- monoclinic (P21/c) HfO2 with Ca on 3.12% of the cation sites and compensating vacancies on 1.56% of the O sites, clamped to the polar phase's (111) plane at -2% biaxial strain, in its own lowest orientation, one quasi-random Hf31CaO63 cell: r²SCAN+rVV10 (remark: the monoclinic phase is strongly distorted) mean Born charge of calcium 2.56 e, mean Born charge of hafnium 5.14 e, mean Born charge of oxygen -2.57 e